DFT results

Crystal	System	Theory	Remark	Result
Si-N bond-breaking reaction in wet etching of silicon nitride by aqueous F⁻ (cluster model Si(OH)2F-NHSiH3)	3 additional explicit water molecules, 1 M etchant, associative mechanism	ωB97M-V/SMD//B3LYP-D4	this method missed its lab check; in ωB97M-V/SMD it lies below a neighboring minimum, so is no barrier from that side	ΔG(TS3, H transfer) vs. separated reactants at 25 °C 46.4 kJ/mol; Gibbs free energy of the fourth transition state (Si-N bond cleavage) relative to the separated reactants at 25 °C 29.2 kJ/mol
C15 Cu2Mg	monocrystalline with (001) top facet, current flow in the plane of that facet and normal to [110], zero surface specularity	r2SCAN + a Boltzmann size-effect model	not checked against measurements; its bulk resistivity comes from a calculation that missed its lab check	electrical resistivity as a 5 nm thin film at 295 K 9.94 uOhm cm; electrical resistivity as a 10 nm thin film at 295 K 7.66 uOhm cm; electrical resistivity as a 20 nm thin film at 295 K 6.25 uOhm cm
a-In-Ga-Zn-O (In:Ga:Zn = 5:1:3) containing an O_i defect	site relaxing to a peroxide at q = 0, with O–Ga = 1.87 Å and O–In = 2.20 Å on one O, O–Zn = 1.98 and 2.07 Å on the other	hybrid DFT (HSE06)	a learned potential made the glass; not checked against measurements, and a related check on crystals missed; a single hole may be bound too weakly; one site in one model	U_eff -0.56 eV
gaseous Nb(NMe2)2⁻	triplet, anion of: bis(dimethylamido)niobium	ωB97X-D3(BJ)	-	center-to-ligand Nb-N separation 2.010 Å; N–Nb–N angle 141 deg
bare (-111) surface of monoclinic HfO2	band of the antisymmetric deformation of CH3 bonded to N (mixed with the umbrella of CH3 bonded to N; the higher in wavenumber of 2 such; 2 modes per cell) at the reacting site after the step SiMe3(NMe2) → SiMe3* + NMe2*, cell covering 1.3 square nanometres	rev-vdW-DF2	such values missed their lab check in r2SCAN+rVV10; the product may have lower forms	intensity-weighted harmonic frequency ΣI_iω_i/ΣI_i 1479 cm⁻¹
the gas-phase oxidative addition Rh(C2H4)(acac) + CH3CH2I → Rh(C2H4)(C2H5)(acac)I	acac: acetylacetonate	PBE0-D3(BJ)//ωB97X-D3(BJ)	the same calculation in ωB97M-V missed its lab check on transition metals' reaction enthalpies	enthalpy change from reactants to products at 298 K -145.8 kJ/mol
scandium-doped anatase TiO2 (12 f.u. cell, 3 Ti → Sc, 1 additional Sc inserted interstitially)	stress-free P1 cell, most stable atomic arrangement found, axes from the ideal anatase lattice (a ≤ b), evaluated for a single domain at 0 K with strain clamped	r2SCAN+rVV10 with PBEsol's Born charges and ε∞	this method missed its lab check; functionals disagree over twofold along one direction; the cell is polar, so this may be a frozen ferroelectric's response	static relative permittivity εr (lowest principal value) 19.2; middle eigenvalue of the static dielectric tensor 34.3; maximum principal static relative permittivity 76.3
N on S's site beside N on S's site in the same plane in free-standing monolayer 2H-MoS2	-	dielectric-dependent range-separated hybrid r2SCAN	such values missed their lab check	charge-state transition level (−/2−) referenced to the VBM 2.49 eV; charge-state transition level (−/2−) under the CBM 0.26 eV; ε(-1/-2) − E_vac -4.17 eV
S-doped Σ9 (221)[1-10] symmetric tilt grain boundary in fcc Cu	1.3 at/nm² of solute	DFT (PBEsol)	the same calculation in r2SCAN missed its lab check	min. E_seg, E(most stable segregation site) − E(most stable site in bulk Cu) -0.69 eV
reduced-density amorphous InGaZnO4 (ρ = 5.24 g cm⁻³)	Ga atom (bonded to 4 O; to 5 O without the defect; 2.27 Å from the defect) at an O vacancy holding one H (charge -1; as H on metal; the missing O was bonded to 1 In, 2 Ga and 1 Zn; nearest metals Zn at 1.6 Å, In at 2.0 Å, Ga at 2.3 Å, In at 3.2 Å and Ga at 3.4 Å)	DFT (r2SCAN)	such values missed their lab check; a learned potential made the glass; it may ionize in a larger cell; metals trap two of the electrons, and in HSE06 such forms are almost never as stable as charge +1; the sign means little, as η is near 1	C_Q (e²qQ/h) of ⁷¹Ga 11.9 MHz; EFG asymmetry parameter η 1
Te on Se's site in free-standing monolayer 1T-SnSe2	-	r2SCAN+rVV10	one charge is never the lowest in HSE06 (negative U); such values missed their lab check	charge-state transition level (2+/+) referenced to the VBM -0.30 eV; charge-state transition level (2+/+) under the CBM 1.41 eV; ε(+2/+1) − E_vac -6.64 eV; charge-state transition level (+/0) referenced to the VBM -0.16 eV; charge-state transition level (+/0) under the CBM 1.27 eV; ε(+1/0) − E_vac -6.50 eV
amorphous mixed oxide of indium, gallium and zinc in the atomic proportions 2:1:2	Ga atom (bonded to 4 O; 3.78 Å from the defect) at an O vacancy holding two H (charge 0; as two H on metals; the missing O was bonded to 2 In, 1 Ga and 1 Zn; nearest metals Zn at 1.9 Å, In at 2.2 Å, Ga at 2.3 Å, In at 2.6 Å and Zn at 3.1 Å)	LAK on r2SCAN geometries	such values missed their lab check; a learned potential made the glass; includes a lasting rearrangement of the glass; the sign means little, as η is near 1	C_Q (e²qQ/h) of ⁷¹Ga 9.6 MHz
the reaction CpH* → (Cp)* + H* on Si-terminated NiSi2(111)	-	RPBE//rev-vdW-DF2	-	forward barrier Ea,fwd, referenced to the adsorbed reactant 1.17 eV; transition-state energy relative to the gas-phase reactant 0.72 eV
amorphous Al2O3 with 7.2 OH per nm²	Si atom (bonded to 2 H and I, and to O of the surface) of intact adsorbed SiH2I2, coverage 0.90 per nm²	r2SCAN on r2SCAN+rVV10 geometries	one small patch, and a learned potential made the glass; the surface is metastable, as it has a lower form; partly dissociated, with a bond stretched by over 18%; a bond of the surface opens	net Bader charge of the silicon atom in the ground state 2.54 e; final-state Bader charge of Si, including the core-hole charge 1.52 e; core-hole-induced increase in the adsorbate's Bader electron count (overestimates CT) 0.23
amorphous mixed oxide of indium, gallium and zinc in the atomic proportions 4:1:1	O atom (bonded to 3 In; 2.73 Å from the defect) at an O vacancy holding two H (charge 0; as two H on metals; the missing O was bonded to 4 In; nearest metals In at 2.2 Å, In at 2.2 Å, In at 2.2 Å, In at 2.3 Å and In at 3.7 Å)	DFT (r2SCAN)	such values missed their lab check; a learned potential made the glass; includes a lasting rearrangement of the glass	C_Q (e²qQ/h) of ¹⁷O 5.10 MHz; EFG asymmetry parameter η 0.56
wurtzite-type CoO(0001) surface with a bridging OH coverage of 5.7 nm⁻² (model of the native oxide of Co)	reaction [C6H6N]* + Hf(NMe2)4 → NMe2* + [C6H6N]Hf(NMe2)3 (Hf(NMe2)4 = tetrakis(dimethylamido)hafnium) at a full inhibitor layer of aniline (bound by aniline + OH* → C6H6N* + H2O; 3.6 per nm²), less one molecule per cell,, cell footprint 1.40 nm²	rev-vdW-DF2//r2SCAN+rVV10	not checked against measurements; a higher saddle may lie on the way; from a constrained structure, not a true saddle; the products lie above the transition state; the top may be a constrained point on the way into the layer; this method nearly closes the oxide's gap	ΔETS (vs. separated reactants) -0.30 eV